Simulation summary

formula	symmetry	case	theory	result
NaLiMgZrSe4	P2/m	-	TM	calculated bandgap 0.6 eV
YCuS2(11-20) surface	P3m1	5.8 Å slab	GW (G₀W₀@PBE)	calculated bandgap 2.7 eV
Li8ZnCdN4	P2/m	-	DFT (PBEsol)	K_0 68 GPa
Mg3Pt2Au	P4/mmm	neutral Pt vacancy, 54-atom cell, from the pure elements	PET-OMat-S (machine-learned potential)	formation energy E_f 1.8 eV
Ca2RhIn3	R-3m	substitutional Zr impurity at the Ca site, 1 of 8 replaced	r²SCAN+D3(BJ)	DOS within ~0.4 eV of E_F 0.509 states/eV per atom
RhPt3	I4/mmm	substitutional Ir impurity at the Rh site, 1 of 8 replaced	mBEEF	DOS within ~0.4 eV of E_F 1.508 states/eV per atom
SrCaHgP2(100) surface	Cmc2_1	8.5 Å slab	hybrid DFT (HSE06)	CBM depth below vacuum 2.9 eV
Bi8Te3	R-3m	substitutional Sn impurity at the Bi site (site 1 of 4), 4.17% Sn-doped	rVV10	lattice parameter a 4.561 angstrom; lattice parameter c 66.44 angstrom; mean distance between the dopant and its 6 nearest neighbours 3.304 angstrom; relative change in volume per atom -0.971 %